Computed values

Pu₂Pb₂O₇ [Cm, No. 8]; r2SCAN+U; magnetisation μ0M: 0.39 T
Pd₈Fe₂Cr [C2/m, No. 12]; r2SCAN meta-GGA; magnetisation μ0M: 0.34 T; spin polarization at EF: -58 %
LiCu(SO4)(OH) [P21/m]; r2SCAN+U; magnetisation μ0M: 0.12 T
FeBa₃Ge₅O₁₄ [C2, No. 5]; r2SCAN+U; magnetisation μ0M: 0.14 T
Sr₆ScCrB₆O₁₈ [R-3, No. 148]; r2SCAN+U; magnetisation μ0M: 0.092 T
TiMn₃Na₄S₈ [R-3m, No. 166]; r2SCAN meta-GGA; magnetisation μ0M: 0.15 T; spin polarization at EF: 37 %
PuPtRa₂O₆ [Fm-3m, No. 225]; r2SCAN+U; magnetisation μ0M: 0.30 T
Co5Rh [Cmmm]; r2SCAN meta-GGA; magnetisation μ0M: 1.77 T; spin polarization at EF: -59 %
SrBi3Ru4O14 [C2]; r2SCAN meta-GGA; magnetisation μ0M: 0.028 T; spin polarization at EF: 14 %
TaCu₂F₈ [P-3m1, No. 164]; r2SCAN meta-GGA; magnetisation μ0M: 0.081 T; spin polarization at EF: -100 %
CoCr₃Hf₂ [C2/m, No. 12]; r2SCAN meta-GGA; magnetisation μ0M: 0.34 T; spin polarization at EF: -2 %
FeCoNiZn [F-43m]; r2SCAN meta-GGA; magnetisation μ0M: 1.27 T; spin polarization at EF: 59 %
K₃EuGe₃O₁₀H₂ [Pnma, No. 62]; r2SCAN meta-GGA; magnetisation μ0M: 0.24 T
SnMn₂CsCl₈ [P-3, No. 147]; r2SCAN+U+rVV10; magnetisation μ0M: 0.31 T
Ir₅Ba₆O₁₆ [Cmce, No. 64]; r2SCAN meta-GGA; magnetisation μ0M: 0.029 T; spin polarization at EF: -66 %
Co₂YAs₂ [I4/mmm, No. 139]; r2SCAN meta-GGA; magnetisation μ0M: 0.25 T; spin polarization at EF: 1 %